DFT results

Formula  Space group  System  Theory  Surface energy [J/m²]
Zn2Fe(PO4)2·4H2O  P2_1/c  (102) facet, top layer O, then H  r²SCAN+U  0.46
Ga2SrSb2  R-3m  (10-11) facet, top layer Ga, then Sb  r²SCAN+rVV10  0.74